HSE06 hybrid DFT run on PbFCl-type ClGdO, +1.5% uniaxial strain along [001] finished: highest spin moment of any atom = 6.847 μ_B
r2SCAN+D3(BJ) run on β-O, -1% biaxial strain in the (0001) plane finished: highest spin moment of any atom = 0.660 μ_B, strain energy Es = 0.104 meV atom⁻¹, average in-plane stress (tensile positive) = -0.096 GPa
r2SCAN-L run on NbO₈Ti₂V (P2/m, No. 10), +1.5% biaxial strain in the (001) plane finished: highest spin moment of any atom = 1.683 μ_B
HSE12s run on As₂FeN₂SnTh₂ (P4̄m2, No. 115) finished: highest spin moment of any atom = 3.379 μ_B
DFT (PBEsol) run on F₁₂FeGe₂Mn₃ (C2, No. 5) finished: highest spin moment of any atom = 4.274 μ_B
TM run on AuF₆Ir (R3̄, No. 148) finished: highest spin moment of any atom = 0.877 μ_B
HSE06 hybrid DFT run on BaO₈V₃ (C2/m, No. 12) finished: highest spin moment of any atom = 0.936 μ_B
HSE06 hybrid DFT run on AmBrO, two-dimensional crystal, +0.75% biaxial strain in its plane finished: highest spin moment of any atom = 5.366 μ_B